First-principles data

Q: What does LAK ΔSCF on r2SCAN geometries give for an O atom (neighbours In at 2.17 Å (which has 6 O), In at 2.18 Å (4 O), In at 2.21 Å (6 O), In at 2.25 Å (5 O); 2.41 Å from the defect) at an O vacancy (charge 0; the missing O was bonded to 4 In; nearest metals In at 1.9 Å, In at 1.9 Å, In at 2.3 Å, In at 2.4 Å and In at 3.8 Å) in amorphous indium zinc oxide with an atomic In:Zn ratio of 5:1 (remark: not checked against measurements; a learned potential made the glass; it may ionize in a larger cell)?
A: The XPS chemical shift ΔEb of the O 1s level relative to its mean in the defect-free film is 0.35 eV.

Task: estimate the HSE06 ΔSCF on r2SCAN geometries result for Os replacing Hf in monoclinic hafnium oxide (charge -2, atom: O with 3 Hf at 2.12 to 2.23 Å and 1 Os at 2.33 Å, 2.3 Å from the defect) (remark: such values missed their lab check).
Answer: O 1s XPS chemical shift vs. the equivalent site in the defect-free crystal -0.92 eV and O 1s binding energy minus its site-averaged value in the defect-free lattice -0.66 eV